amorphous InGaZnO4 (cooled at 3 K/ps), O atom (neighbours Ga at 2.00 Å (which has 5 O), Zn at 2.10 Å (4 O), In at 2.14 Å (5 O), In at 2.43 Å (6 O); 1.91 Å from the defect) at an O vacancy (charge +2; the missing O was bonded to 2 In and 2 Ga; nearest metals Ga at 2.0 Å, Ga at 2.3 Å, In at 2.5 Å, In at 2.5 Å and Ga at 3.0 Å) by r²SCAN (remark: such values missed their lab check; a learned potential made the glass) -> C_Q(¹⁷O) 2.12 MHz, electric-field-gradient (EFG) asymmetry η 0.42